Simulation summary

TM run on NbSO (Pm) (remark: doubtful: it includes the strain energy of another functional's geometry) finished: energy of mixing from NbO2 and NbS2 in the R3m structure = 1.885 meV/atom
GGA-PBEsol run on KTaO3 (Pm-3m), +3.6% shear strain between [001] and [110] finished: computed band gap = 2.06 eV [expt.: KTaO3 (Pm-3m): band gap 3.5 eV (n-type)]
HSE run on Al3NiY3Ge2 (P-62m) finished: computed band gap = 0.00 eV
PBEsol+D3(BJ) run on AuLaS3 (P2_1/m) (remark: doubtful: it includes the strain energy of another functional's geometry) finished: formation energy = -1.15 eV per atom
r²SCAN run on TiIn2F6 (C2/m), +4.5% [001]/[010] shear strain (remark: doubtful: it relaxed to a cell whose proportions differ from the given one's by over 8%) finished: energy relative to the unstrained cell = 0.392 meV/atom, shear stress = 0.161 GPa
HSE run on Nb3Ru4Mo (P4/mmm), on the lattice of Nb3W4Mo finished: computed band gap = 0.00 eV
GGA-PBEsol run on Al3Hf6CN2 (C2/m) (remark: without LO-TO splitting) finished: highest zone-center phonon frequency = 645 cm⁻¹
GGA-PBEsol run on Na2KPOS3 (Cm), external pressure of 0.5 GPa finished: volume = 21.3 Å³ per atom
SevenNet-l3i5 (machine-learned potential) run on NaLuP2O6 (R3) (remark: doubtful: it relaxed to a cell whose proportions differ from the given one's by over 8%) finished: elastic constant C11 = 60.38 GPa, elastic constant C12 = 7.05 GPa, elastic constant C13 = -1.71 GPa, elastic constant C33 = 3.17 GPa, elastic constant C44 = -1.19 GPa
HSE run on TiLa2SrO6 (C2/m) finished: computed smallest direct gap = 4.880 eV
r²SCAN run on LuZnPO (R-3m) finished: static dielectric constant = 17.9
HSE run on Zn3Ag6Au2Cd (C2/m) finished: formation energy = -0.09 eV per atom
PET-MAD-S 1.6 (machine-learned potential) run on InCuAuZr (F-43m) finished: volume = 18.0 Å³ per atom
GGA-PBEsol run on PbSrBr2Cl2 (P-4m2) finished: highest zone-centre vibration of the computed cell = 162.8 cm⁻¹
HSE run on Mn2BaPAs (I4mm) (remark: doubtful: it relaxed to a cell whose proportions differ from the given one's by over 8%) finished: formation energy = -0.86 eV per atom
OFR2 run on B3PAsSb (Imm2) finished: formation energy = 0.01 eV per atom